First-principles data

r2SCAN meta-GGA predicts that tetragonal CaMnSi (001) in #129 (remark: on (001), N next to Ca, H to Ca and Si) has a barrier to splitting gaseous NH3 in r2SCAN of 0.16 eV, a barrier to splitting adsorbed NH3 in r2SCAN of 0.86 eV and a transition-state energy for splitting NH3 in r2SCAN of 0.16 eV.
the study of a defect in HSE06 (with r2SCAN+rVV10's lattice and size correction) gives the Vac_O defect in tetragonal Ca3CdO4 in #123 a defect's donor level by HSE06, below the conduction-band bottom of 1.19 eV and a distance of the anion vacancy's deepest level from a band edge, by HSE06 of 1.53 eV.